Calculated properties

| Formula | Symmetry | Case | Theory | Remark | N(E) within ~0.2 eV of E$_{F}$ [states/eV per atom] |
|---|---|---|---|---|---|
| Ag$_{2}$FeLa$_{5}$ | Pbam | (010) slab, t$_{film}$ = 6.1 Å | HSE06 | doubtful | 0.800 |
| In$_{7}$Ir$_{2}$Ca | I4/mmm | (100) slab, t$_{film}$ = 9.1 Å | HSE06 | - | 0.458 |